Calculated properties

[B2GP-PLYP-D3(BJ)//ωB97X-D3(BJ)] gas-phase bond fission of C2F5Br yielding CF2BrCF2 + F, parent molecule: bromopentafluoroethane (remark: not checked against measurements): dissociation energy at 0 K = 5.15 eV
[r2SCAN+rVV10] fluorinated m-ZrO2(-111) with 18.0 F/nm², top Zr atom (originally bonded to already come out onto the surface, 6.4 Å from its site, and has 6 F) carrying 2 OCH3 (the surface has 2 F fewer), 1.33 nm² supercell with the surface rebuilt (remark: includes a rearrangement of the surface; the surface has many rebuilt forms, and lower ones may exist; the surface is metastable, as it has a lower form): Bader charge q of the zirconium atom = 2.78 e, overall QTAIM (Bader) charge of the ligands = -1.18 e, outward movement of the Zr atom = -2.73 Å, shortest bond distance from the Zr atom to the surface = 2.04 Å, no. of Zr-surface bonds left = 5
[scalar-relativistic Hartree-Fock] single gas-phase pair of neutral Hf and Bi atoms, lowest electronic state found, head-on collision, vs. center-of-mass energy (remark: not checked against measurements; lacks spin-orbit coupling, which matters here): distance of closest approach r0 at E = 3 eV = 2.179 Å, distance of closest approach r0 at E = 10 eV = 1.916 Å, distance of closest approach r0 at E = 30 eV = 1.631 Å, distance of closest approach r0 at E = 100 eV = 1.308 Å
[r2SCAN+rVV10] amorphous Al2O3 with 7.2 OH per nm², tricarbonyl(cycloheptatriene)molybdenum adsorbed, 1.11 nm² cell (remark: one patch of a glass that a learned potential made; the slab has a lower form): shortest O–Al distance between the molecule and the surface (O in the molecule, Al in the surface) = 2.11 Å, shortest O–H distance between the molecule and the surface (O in the molecule, H in the surface) = 1.90 Å, total Bader charge of the adsorbed molecule = -0.02 e
[HSE06 on r2SCAN geometries] In-Ga-Zn oxide (amorphous, 1:1:2 metal atomic ratio), Ga atom (bonded to 4 O; 3.43 Å from the defect) at an O vacancy (charge +2; the missing O was bonded to 1 In and 2 Ga; nearest metals In at 2.2 Å, Ga at 3.0 Å, Ga at 3.0 Å, Zn at 3.1 Å and Ga at 3.4 Å) (remark: such values missed their lab check; a learned potential made the glass): ⁷¹Ga NMR quadrupolar coupling parameter C_Q = 22.2 MHz
[harmonic transition-state theory on optB88-vdW//rev-vdW-DF2] H* + SiF* → Si* + HF* on Rh(211) (remark: the same calculation in rev-vdW-DF2 missed its lab check on barriers): log10 k_fwd (s⁻¹ per site, unit coverages) at 200 °C = -7.5, log10 k_fwd (s⁻¹ per site, unit coverages) at 300 °C = -3.9, log10 k_fwd (s⁻¹ per site, unit coverages) at 400 °C = -1.4, base-10 logarithm of the per-site reverse rate constant in s⁻¹ at 300 °C and unit coverages = 9.8
[r2SCAN+rVV10] Pca21-phase Hf0.5Zr0.5O2 with Mo on 12.5% and vacancies on 6.25% of the cation sites, the vacancies compensating the dopant charge, zero external stress, one Zr14Hf12Mo4O64 SQS supercell, one domain, index 1 for the long axis and 3 for the polar axis, pointing along P relative to fluorite (remark: not checked against measurements): e31 = -2.17 C m⁻², e32 = -1.18 C m⁻², e15 = -0.28 C m⁻², e24 = 0.27 C m⁻²
[B2GP-PLYP-D3(BJ)//ωB97X-D3(BJ)] gas-phase dissociative electron attachment e⁻ + MoO2(Me-amd)2 → MoO2(Me-amd)⁻ + Me-amd, Me-amd: N,N'-dimethylacetamidinato (remark: not checked against measurements): thermodynamic threshold (T = 0 K) = 2.28 eV